First-principles data

MEAM (force field) predicts that a (100)-oriented surface of orthorhombic Ni$_2$Pd in Immm (5.3 Å thick film) has a surface energy of 1.82 J/m².
rVV10 gives monoclinic MoCrW$_2$O$_{12}$ in Cm (remark: doubtful) a hole mass (harmonic mean over directions) of 1.696 m_e and an energy of mixing from WMoO6 and WCrO6 in the Pm structure of 2.016 meV/atom.
PBE predicts that a neutral Si-on-C antisite (next to 3 Mo and 1 Si) in MoSi2C3 in P3m1 (24-atom cell, from the pure elements) has a formation energy of 1.63 eV.
PBE predicts that a (11$\bar{2}$0)-oriented surface of trigonal GaInSb$_2$ in P3m1 (6.8 Å thick film) has a computed smallest direct gap of 0.969 eV. As measured, bulk Ga0.5In0.5Sb (alloy, F-43m) has a band gap of 0.34 eV.
r2SCAN predicts that neutral antisite Nb on the Ge sublattice (Nb$_{Ge}$) in A15 Nb$_3$Ge in Pm$\bar{3}$n (32 atoms per supercell) has a density of states within about 0.4 eV of the Fermi level of 0.870 states/eV per atom.
PBE predicts that MnFeNi2 in I-4m2 has a density of states within about 0.2 eV of the Fermi level of 0.757 states/eV per atom, a mean Fermi velocity of 2.941 10⁵ m/s, a spin polarisation near the Fermi level of -32.58 % and a largest spin moment on one atom of 3.262 μB.
r2SCAN+D3(BJ) predicts that TiPtSe2Te2 in Cm has a formation energy of -0.75 eV per atom.
PBE predicts that orthorhombic ZnCd$_3$Mg$_2$Te$_6$ in C222 has a computed widest gap near the Fermi level of 1.172 eV and a computed gap between filled and empty levels of 1.172 eV.
r2SCAN gives a (001)-oriented surface of orthorhombic Zn$_2$Mg$_3$O$_5$ in Immm (15.1 Å thick film) an ionization potential of 5.94 eV.
r2SCAN predicts that a (110)-oriented surface of L10 GaMn in P4/mmm (7.7 Å thick film) has a net magnetic moment of 1.68 μB per atom.
SevenNet-l3i5 (machine-learned potential) gives trigonal NiCo$_2$Ti$_2$Si$_4$ in P3m1 an elastic constant C44 of 47.08 GPa.
PBEsol gives neutral antisite Se on the Mo sublattice (Se$_{Mo}$) in hexagonal MoWSe$_4$ in P$\bar{6}$m2 (24 atoms per supercell) (remark: doubtful: the moment doesn't fit the electron count, so bands are partly filled on this k-mesh) a net spin moment of the cell of 0.616 μB and a largest spin moment on one atom of 0.179 μB.
PBE+D3(BJ) predicts that trigonal Ga$_8$Te$_2$Se$_5$S in P3m1 has a lattice constant a of 3.836 Å and a lattice constant c of 32.09 Å.
PBE gives NiAs-type CrSb a net magnetic moment of 1.42 μB per atom.
PBE predicts that a substitutional Ga impurity at the Si site (Ga$_{Si}$) (next to 3 Ge and 1 Si) in trigonal GeSi$_2$ in P3m1 (substituted fraction x = 1/16) has a substitution energy of 0.33 eV.
PBEsol predicts that a neutral vacancy on the N sublattice (V$_{N}$) (site 5 of 8) in monoclinic GeSi$_5$N$_8$ in Pm (supercell size: 28 atoms, reference: pure elements) has a formation energy of 4.44 eV.